DFT results

crystal & symmetry & system & functional & remark & result & expt. \\
\hline
SiTe & Cmc21 & -2% biaxial strain in the (010) plane & HSE06+D3(BJ) & - & lowest ω$_{opt}$(Γ) (< 0 if imaginary) 62.85 cm^-1 & - \\
CuAu-type copper indium selenide & - & - & HSE06 & - & calculated energy gap 0.69 eV & CuInSe2 (phase not stated): band gap 1.05 eV (77 K, luminescence) \\
NbTaGe & Fmmm, No. 69 & - & OFR2 & - & density of states within about 0.2 eV of the Fermi energy 0.636 states/eV per atom & - \\
AgSbTe & C2/m, No. 12 & - & SG4 & - & cell volume per atom 26.2 A^3/atom & - \\
α-lithium iodate & - & -0.8% biaxial strain in the (0001) plane & PBEsol+D3(BJ) & - & calculated minimum direct energy gap 3.752 eV & - \\
Cr$_6$O & P$\bar{3}$1m, No. 162 & - & GGA-PBEsol & - & elastic tensor component C$_{33}$ 431.0 GPa; elastic tensor component C$_{44}$ 36.64 GPa; ν$_H$ 0.400; longitudinal wave velocity of the polycrystalline aggregate 6.903 km s⁻¹; v$_t$ (polycrystal) 2.818 km s⁻¹; elastic-constant Debye temperature T$_D$ 432.5 K & - \\
α-quartz silicon(IV) oxide & P3$_2$21, No. 154 & - & LDA & - & energy difference ΔE with respect to the P41212 phase -11.73 meV atom⁻¹ & - \\
ZrGa2-type Al$_2$Ti & - & +4.5% shear strain between [100] and [001] & HSE06 & without LO-TO splitting & top zone-centre optical mode 378 cm^-1 & - \\
Al$_4$GaInN$_3$P$_3$ & Cm, No. 8 & - & HSE06 & - & calculated energy gap 1.05 eV & - \\
LuWN3 & Pm & - & PET-MAD-S 1.6 (machine-learned potential) & - & G$_H$ 55.13 GPa; VRH-averaged elastic modulus E 144.2 GPa; ν$_H$ 0.308; longitudinal wave velocity of the polycrystalline aggregate 4.668 km s⁻¹; v$_t$ (polycrystal) 2.460 km s⁻¹; elastic-constant Debye temperature T$_D$ 334.9 K & - \\
Zn$_3$MgSe$_3$Te & P3m1, No. 156 & - & MS1 & doubtful: it includes the strain energy of another functional's geometry & ΔH$_f$ -0.76 eV atom⁻¹ & - \\
CuScOSe & P4/nmm, No. 129 & - & PET-OMat-S (machine-learned potential) & without LO-TO splitting & top zone-centre optical mode 540 cm^-1 & - \\
trilayer nickelate La-438 & - & - & GGA-PBEsol & doubtful & lowest ω$_{opt}$(Γ) (< 0 if imaginary) 50.68 cm^-1 & - \\
Al$_3$W$_8$B & P422, No. 89 & - & GGA-PBEsol & - & lowest ω$_{opt}$(Γ) (< 0 if imaginary) 78.60 cm^-1 & - \\
Cu4TiTe4 & I-42m & - & HSE06 & - & calculated energy gap 1.57 eV & - \\
Li$_4$RbCsF$_6$ & Cmmm, No. 65 & - & GGA-PBEsol & - & lowest ω$_{opt}$(Γ) (< 0 if imaginary) 53.45 cm^-1; relative permittivity ε$_r$ (electronic contribution, averaged over directions) 2.315; direction-averaged n(0) 1.522 & - \\